Computed values

[HSE06 ΔSCF on r2SCAN+rVV10 geometries] Cl-terminated Si₀.₅Ge₀.₅(100)-(2×1) (one Cl per dimer atom), surface Ge atom (bonded to Cl, Si and Ge, and to C of the adsorbate; 2.0 Å below the adsorbate-free surface's top heavy atom) beside reacted C2H4 (inserted into a surface Ge-Si bond), surface concentration Γ = 0.82 nm⁻² (remark: one random arrangement of the alloy; a 3p hole stands in for the 3d one; other products may be lower): Ge 3d5/2 BE (vs. E_vac of the adsorbate-free surface, one-point calibration to experiment) = 35.73 eV, Ge 3d5/2 binding energy shift relative to the substrate peak = 0.62 eV
[PBEsol ΔSCF on r2SCAN+rVV10 geometries] clean Ge(100)-p(2×2) surface with asymmetric dimers, surface Ge atom (bonded to 3 Ge, and to I of the adsorbate; 0.5 Å below the adsorbate-free surface's top heavy atom) beside reacted HI (split into I (on Ge) and H (on Ge)), surface concentration Γ = 0.78 nm⁻² (remark: its lab check passed, but had no case like this; a 3p hole stands in for the 3d one; other products may be lower): Ge 3d5/2 BE (vs. E_vac of the adsorbate-free surface, one-point calibration to experiment) = 34.11 eV, Ge 3d5/2 binding energy shift relative to the substrate peak = 0.29 eV